Compound, Symmetry, System, Method, Remark, Result, measured
Ca3AgAu2PSb2, "Pm, No. 6", -, AM05, doubtful: it includes the strain energy of another functional's geometry, excess enthalpy over a mechanical mixture of P-6 Ca3Ag3PSb2 and P-6 Ca3Au3PSb2 0.091 meV per atom, -
rock-salt InN, Fm-3m, "(001) surface, 11.8 Å film", PBE+D3, -, theoretical electronic band gap 0.00 eV, "InN (phase not stated): band gap 0.7 eV (298 K, low doping, approximate)"
tantalum digermanide (TaGe2), "P3212, No. 153", "neutral tantalum monovacancy (V_{Ta}), 27 atoms/cell", r²SCAN, -, average displacement of first-nearest-neighbor atoms away from the defect site -0.058 Å; maximum displacement of a host atom from its unrelaxed position 0.148 Å, -
SC16 gallium arsenide, -, -, HSE03, -, theoretical electronic band gap 0.00 eV, GaAs (F-43m): band gap 1.43 eV (bulk)
ordered Cd0.5Zn0.5O(11-20) slab, "P3m1, No. 156", 8.4 Å thick layer, GGA-PBEsol, -, CBM depth below vacuum 5.03 eV, -
Ge3H, -, "2D slab, outermost H replaced by Cl", GGA-PBEsol, -, CBM depth below vacuum 5.60 eV, -
ordered In0.5Al0.5P(100) slab, "P-4m2, No. 115", 6.0 Å thick layer, optB86b-vdW, -, E_vac − E_VBM 5.45 eV, -
vanadium dioxide (VO2), -, "slab cut parallel to the (100) plane, thickness ~11 Å, S replacing the outermost O atoms", r²SCAN, -, workfunction 6.12 eV, -